Simulation summary

DFT-r2SCAN gives PdAu2O4 (space group P4/ncc) (at 600 K) a phonon frequency below which 50% of the heat is carried of 67 cm⁻¹ and a phonon frequency below which 90% of the heat is carried of 153 cm⁻¹.
r2SCAN+rVV10 gives Au1 Ba2 F2 Te2 (space group P-4m2) (at 300 kelvin) a phonon frequency below which 50% of the heat is carried of 25 cm⁻¹ and a phonon frequency below which 90% of the heat is carried of 69 cm⁻¹.
DFT-r2SCAN gives K1 O8 P2 Sb1 (space group R-3) (at 300 kelvin) a phonon frequency below which 50% of the heat is carried of 54 cm⁻¹ and a phonon frequency below which 90% of the heat is carried of 276 cm⁻¹.
DFT-r2SCAN gives SrMgP3O2N5 (space group P21/c) (at 600 K) a phonon frequency below which 50% of the heat is carried of 60 cm⁻¹ and a phonon frequency below which 90% of the heat is carried of 412 cm⁻¹.
DFT-r2SCAN gives Ba1 O6 Ru2 (space group P-31m) (at 300 kelvin) a phonon frequency below which 50% of the heat is carried of 69 cm⁻¹ and a phonon frequency below which 90% of the heat is carried of 275 cm⁻¹.
r2SCAN+rVV10 predicts that Al1 K1 S4 Si1 (space group I-4) (at 300 kelvin) has a phonon frequency below which 50% of the heat is carried of 66 cm⁻¹ and a phonon frequency below which 90% of the heat is carried of 324 cm⁻¹.
DFT-r2SCAN gives MgSc2SnO6 (space group R3) (at 600 K) a phonon frequency below which 50% of the heat is carried of 74 cm⁻¹ and a phonon frequency below which 90% of the heat is carried of 222 cm⁻¹.
DFT-r2SCAN predicts that triclinic Mg2B2O5 (at 600 kelvin) has a phonon frequency below which 50% of the heat is carried of 107 cm⁻¹ and a phonon frequency below which 90% of the heat is carried of 304 cm⁻¹.
DFT-r2SCAN predicts that B1 Ga1 O4 Pb1 (space group Pnma) (at 600 kelvin) has a phonon frequency below which 50% of the heat is carried of 45 cm⁻¹ and a phonon frequency below which 90% of the heat is carried of 263 cm⁻¹.
r2SCAN+rVV10 gives Y4AgBiS8 (space group R3m) (at 300 K) a phonon frequency below which 50% of the heat is carried of 28 cm⁻¹ and a phonon frequency below which 90% of the heat is carried of 112 cm⁻¹.
r2SCAN+rVV10 predicts that As1 Bi1 Ca3 (space group Pmmn) (at 300 kelvin) has a phonon frequency below which 50% of the heat is carried of 51 cm⁻¹ and a phonon frequency below which 90% of the heat is carried of 172 cm⁻¹.
r2SCAN+U predicts that Cr2 O8 Sn1 Te1 (space group Cmmm) (at 600 kelvin) has a phonon frequency below which 50% of the heat is carried of 98 cm⁻¹ and a phonon frequency below which 90% of the heat is carried of 258 cm⁻¹.
DFT-r2SCAN gives brannerite-type CdV2O6 (at 300 kelvin) a phonon frequency below which 50% of the heat is carried of 91 cm⁻¹ and a phonon frequency below which 90% of the heat is carried of 484 cm⁻¹.
r2SCAN+U predicts that NiAlCrO4 (space group P4122) (at 300 K) has a phonon frequency below which 50% of the heat is carried of 85 cm⁻¹ and a phonon frequency below which 90% of the heat is carried of 152 cm⁻¹.
DFT-r2SCAN gives LiHo3Ge2O8F2 (space group C2/c) (at 300 K) a phonon frequency below which 50% of the heat is carried of 47 cm⁻¹ and a phonon frequency below which 90% of the heat is carried of 128 cm⁻¹.
DFT-r2SCAN gives CdSiP2 chalcopyrite (at 600 kelvin) a phonon frequency below which 50% of the heat is carried of 37 cm⁻¹ and a phonon frequency below which 90% of the heat is carried of 87 cm⁻¹.
r2SCAN+U predicts that Co2 Cu1 O8 P2 (space group P-1) (at 300 kelvin) has a phonon frequency below which 50% of the heat is carried of 64 cm⁻¹ and a phonon frequency below which 90% of the heat is carried of 160 cm⁻¹.
DFT-r2SCAN predicts that C1 K3 O8 V1 (space group Cm) (at 300 kelvin) has a phonon frequency below which 50% of the heat is carried of 42 cm⁻¹ and a phonon frequency below which 90% of the heat is carried of 92 cm⁻¹.
r2SCAN+rVV10 predicts that As1 Ga3 Se2 Te1 (space group Cm) (at 600 kelvin) has a phonon frequency below which 50% of the heat is carried of 43 cm⁻¹ and a phonon frequency below which 90% of the heat is carried of 91 cm⁻¹.
DFT-r2SCAN predicts that Li1 Mg2 N4 Re1 (space group Pmn2_1) (at 300 kelvin) has a phonon frequency below which 50% of the heat is carried of 71 cm⁻¹ and a phonon frequency below which 90% of the heat is carried of 203 cm⁻¹.
DFT-r2SCAN predicts that VIr3 (space group Pm-3m) (at 600 K) has a phonon frequency below which 50% of the heat is carried of 118 cm⁻¹ and a phonon frequency below which 90% of the heat is carried of 199 cm⁻¹.
r2SCAN+U gives Ni2Mn3O8 (space group C2/m) (at 300 K) a phonon frequency below which 50% of the heat is carried of 81 cm⁻¹ and a phonon frequency below which 90% of the heat is carried of 193 cm⁻¹.
DFT-r2SCAN gives Be1 S1 (space group P6_3mc) (at 600 kelvin) a phonon frequency below which 50% of the heat is carried of 146 cm⁻¹ and a phonon frequency below which 90% of the heat is carried of 259 cm⁻¹.
DFT-r2SCAN gives C40 NbSi2 (at 600 kelvin) a phonon frequency below which 50% of the heat is carried of 119 cm⁻¹ and a phonon frequency below which 90% of the heat is carried of 222 cm⁻¹.
r2SCAN+U+rVV10 predicts that TiOBr (space group Pmmn) (at 300 K) has a phonon frequency below which 50% of the heat is carried of 79 cm⁻¹ and a phonon frequency below which 90% of the heat is carried of 343 cm⁻¹.
DFT-r2SCAN gives Cu2CdSiSe3S (space group Cm) (at 300 K) a phonon frequency below which 50% of the heat is carried of 28 cm⁻¹ and a phonon frequency below which 90% of the heat is carried of 56 cm⁻¹.
r2SCAN+U predicts that Co1 Na1 O6 Sm1 W1 (space group P2_1) (at 300 kelvin) has a phonon frequency below which 50% of the heat is carried of 50 cm⁻¹ and a phonon frequency below which 90% of the heat is carried of 143 cm⁻¹.
r2SCAN+U predicts that Mn4Nb2O9 (space group P-3c1) (at 300 K) has a phonon frequency below which 50% of the heat is carried of 64 cm⁻¹ and a phonon frequency below which 90% of the heat is carried of 159 cm⁻¹.
DFT-r2SCAN predicts that Mn5Ge3 (space group P63/mcm) (at 600 K) has a phonon frequency below which 50% of the heat is carried of 86 cm⁻¹ and a phonon frequency below which 90% of the heat is carried of 231 cm⁻¹.
DFT-r2SCAN predicts that CaMgSiO4 olivine (at 600 kelvin) has a phonon frequency below which 50% of the heat is carried of 90 cm⁻¹ and a phonon frequency below which 90% of the heat is carried of 276 cm⁻¹.
DFT-r2SCAN predicts that CuHg2AlS4 (space group I-4) (at 300 K) has a phonon frequency below which 50% of the heat is carried of 21 cm⁻¹ and a phonon frequency below which 90% of the heat is carried of 83 cm⁻¹.
r2SCAN+U predicts that Bi1 Mn1 O3 (space group Pnma) (at 300 kelvin) has a phonon frequency below which 50% of the heat is carried of 59 cm⁻¹ and a phonon frequency below which 90% of the heat is carried of 369 cm⁻¹.